PbGeSi2O8 in C2/m; DFT (PBEsol); effective mass of electrons 0.26 mₑ
GeZr3O8 in C222; DFT (r2SCAN); effective mass of electrons 1.97 mₑ
InScAl2S6 in #8; DFT (r2SCAN); effective mass of electrons 0.46 mₑ
Hf2ZrTiO8 in #21, +0.5% biaxial strain in the (001) plane; DFT (PBEsol); effective mass of electrons 0.86 mₑ
Sr2HfTiO6 in I4/m; DFT (PBEsol) (remark: doubtful); effective mass of electrons 0.76 mₑ
ScCu2InO4 in C2/m; WC; effective mass of electrons 0.51 mₑ
BAl2PAs2 in Imm2; WC; effective mass of electrons 0.35 mₑ
TaSbO5 in I4mm, at 2 GPa; DFT (PBEsol); effective mass of electrons 0.97 mₑ
M'-YTaO4 in P2/c, +3% biaxial strain in the (100) plane; DFT-LDA; effective mass of electrons 1.67 mₑ
rhombohedral perovskite LaAlO3; DFT (PBEsol); effective mass of electrons 0.83 mₑ
Rb2CdSeSO6 in R-3m, R-3m order with 100% unlike pairs; DFT-LDA; effective mass of electrons 0.64 mₑ
CdB2TiO6 in #148; DFT (PBEsol); effective mass of electrons 2.09 mₑ